Calculated properties

Cs2Mg(SCN)4·2H2O [C2/c] by r2SCAN+rVV10 -> average self-force constant of S 224 N/m
MgInGaS4 (magnesium indium gallium sulfide) [I-4], temp. 300 K by DFT (r2SCAN) -> phonon frequency below which 50% of the heat is carried for a grain size of 100 nm 55 1/cm, phonon frequency below which 90% of the heat is carried for a grain size of 100 nm 110 1/cm
YCo3O6 [C2/m] by r2SCAN+U -> average phonon frequency of the Y atoms 170 1/cm, average phonon frequency of the Co atoms 357 1/cm, average phonon frequency of the O atoms 520 1/cm
ScAg4 [I4/m] by DFT (r2SCAN) -> free-carrier plasma frequency 4.4 eV, vF,rms 0.59 ×10⁶ m/s, Allen–Dynes logarithmically averaged phonon energy 14 meV, α²F(ω)/ω-weighted RMS phonon energy 17 meV, λ⟨(ħω)²⟩ 48 meV², energy below which phonons contribute 50% of the EPC constant λ 13 meV
Ca2VN3 [C2/c], holes by HSE06 + spin-orbit coupling -> Seebeck coefficient at 900 K and a carrier concentration of 1e+18 cm⁻³ 767 uV/K, Seebeck coefficient at 900 K and a carrier concentration of 1e+19 cm⁻³ 568 uV/K, Seebeck coefficient at 900 K and a carrier concentration of 1e+20 cm⁻³ 371 uV/K, Seebeck coefficient at 900 K and a carrier concentration of 1e+21 cm⁻³ 177 uV/K
SnC2O4 [C2/c] by hybrid DFT (HSE06) -> high-frequency dielectric constant ε∞ 3.25, optical index n 1.80, optical anisotropy Δn 0.156, electronic zero-frequency reflectivity R(0) 0.082, optical polarizability 9.53 Å³ per formula unit
La5Ta2O12 (lanthanum tantalum oxide) [C2/m] by DFT (r2SCAN) -> r.m.s. amplitude of vibration of oxygen parallel to the a axis at 298 K 0.084 Å, √⟨u_b²⟩ of O at 298 K 0.082 Å, root mean square atomic displacement (O, ∥ c, 298 K) 0.086 Å
TeO3 [Pnna] by DFT (r2SCAN) -> isochoric specific heat capacity (298 K) 0.399 J/g·K